First-principles data

Pt2TiO6 [P4_2/mnm]
functional: r2SCAN+U, quasi-harmonic to first order
average Grüneisen parameter at 300 K (r2SCAN+U): 0.89
thermal pressure coefficient (∂P/∂T)_V at 300 K (r2SCAN+U): 2.43 MPa/K
coefficient of linear thermal expansion (CLTE) in the a direction at 300 K calculated with r²SCAN+U: 3.8 ppm/°C
r2SCAN+U linear CTE along b at 300 K: 3.8 ppm/°C
linear thermal expansion coefficient α_c at 300 K calculated with r²SCAN+U: 2.2 ppm/°C

BeCl2 [P4_2/nmc]
functional: r2SCAN+rVV10
density: 2.21 g/cm^3
energy relative to competing phases: 14 meV atom⁻¹
cohesive energy: 3.86 eV atom⁻¹
measured: BeCl2 (phase not stated): density = 1.89 g/cm³, cohesive energy = 1058.1 kJ/mol (298 K, standard enthalpy of atomisation)

MgCo [Fd-3m], double counting: fixed, bands: r2scan, kelvin: 600
functional: r2SCAN+DMFT at 600 K with a fixed double counting
sensitivity of the electrical resistivity to a factor-of-ten decrease in the assumed scattering rate: 71 %

InGaF6 [R-3]
functional: HSE
computed smallest valence-to-conduction band separation at the same k-point: 7.04 eV
computed band gap in the presence of spin-orbit coupling: 6.96 eV

NaAgZn4Sc2O8 [R-3m]
functional: HSE
computed energy gap: 2.97 eV

HfP2O7 [P-1]
functional: r2SCAN, of the electrons alone, at long wavelengths
real part of the refractive index: 1.657
optical birefringence: 0.004

CaBi2O4 [P1]
functional: r²SCAN
net magnetization: 0.00 μB/atom

LiCu2VS4 [P222], temperature: 300
functional: r²SCAN
phonon thermal conductivity κ_ph in the direction where it is highest, from the Boltzmann equation with r2SCAN at 300 K: 8.67 W/mK
Tr(κ_L)/3 of the isotopically pure material at 300 K (BTE, r2SCAN functional): 5.45 W/mK
four-phonon contribution to the total scattering rate of heat-carrying phonons at 300 K (BTE, r2SCAN): 17.0 %
Λ at κ_cum/κ_L = 0.5 (r2SCAN phonon BTE, 300 K): 36.8 nm
κ_ph,a (300 K, r2SCAN BTE): 6.18 W/mK
b-axis lattice thermal conductivity at 300 K from the Boltzmann transport equation with r2SCAN: 1.39 W/mK

Dy3Er3Pb2B2 [Pmmm]
functional: r²SCAN
density: 9.51 g/cm^3
energy relative to competing phases: 46 meV atom⁻¹
density of states at the Fermi level: 0.25 per eV per atom

K2Li4Lu4O9 [C2/m]
functional: HSE
average volume per atom: 12.8 A^3/atom

ZnHfN2 [Pna2_1]
functional: r²SCAN
average volume per atom: 13.4 A^3/atom

LiBiI4 [P2/m]
functional: r2SCAN+D4
average volume per atom: 38.3 A^3/atom